{"formula": "Li17PO7", "sg": "I4mm, No. 107", "xc": "r2SCAN", "formation energy [eV/atom]": -1.62}
{"formula": "LiCuO2", "sg": "P4_2/mmc, No. 131", "xc": "r2SCAN", "volume [Å³/atom]": 9.8}
{"formula": "LiNbO3", "sg": "P42/mnm", "xc": "r2SCAN", "formation energy [eV/atom]": -2.41, "experimental value": "LiNbO3 (hexagonal, R3c): formation enthalpy = -1365.2 kJ/mol (298 K)"}
{"formula": "NaTlF4", "sg": "I41/amd", "case": "neutral F vacancy", "xc": "r2SCAN", "energy of a vacancy of the most electronegative element [eV]": 2.40, "change of the net moment by a vacancy [μB]": 0.00}
{"formula": "Li3Fe2MoO6", "sg": "C2/m, No. 12", "xc": "r2SCAN", "net magnetic moment [μB/atom]": 0.00}
{"formula": "PH3S", "sg": "P-1, No. 2", "xc": "r2SCAN+rVV10", "formation energy [eV/atom]": -0.08}
{"formula": "CoVO4", "sg": "P2/c", "xc": "r2SCAN+U+rVV10", "formation energy [eV/atom]": -1.78}
{"formula": "NaMoSi2O6", "sg": "C2/c, No. 15", "xc": "HSE06", "volume [Å³/atom]": 11.2}
{"formula": "Cu2MnAl Heusler alloy", "sg": "Fm-3m", "xc": "PBEsol", "remark": "metallic, and in good metals electrons carry most of the heat", "Debye mean of the sound speeds [km/s]": 2.74, "highest sound speed in any direction [km/s]": 6.57, "lowest sound speed in any direction [km/s]": 1.29, "acoustic impedance of a polycrystal [MRayl]": 38.3, "least lattice thermal conductivity at 300 K by Cahill's model [W/(m K)]": 0.99}
{"formula": "ThNBr", "sg": "P4/nmm", "case": "no spin", "xc": "r2SCAN+rVV10", "formation energy [eV/atom]": -2.27}
{"formula": "BeSiF6", "sg": "Imm2", "xc": "HSE06", "formation energy [eV/atom]": -3.23}
{"formula": "InMoF4", "sg": "I41md", "xc": "r2SCAN+U", "volume [Å³/atom]": 17.3}
{"formula": "KZnAlAs2", "sg": "P3m1", "xc": "r2SCAN+rVV10", "density [g/cm³]": 3.99, "energy above competing phases [meV/atom]": -17, "cohesive energy [eV/atom]": 3.11}
{"formula": "HfHg3", "sg": "Pm-3m, No. 221", "xc": "r2SCAN", "density [g/cm³]": 15.39, "energy above competing phases [meV/atom]": 91, "cohesive energy [eV/atom]": 1.91, "states at Fermi level [per eV per atom]": 0.70}
{"formula": "GdNi2Al3", "sg": "P6/mmm, No. 191", "xc": "r2SCAN", "theoretical band gap [eV]": 0.00}
{"formula": "Mn3(BO3)2", "sg": "Cc, No. 9", "xc": "r2SCAN+U", "theoretical least direct gap [eV]": 3.09}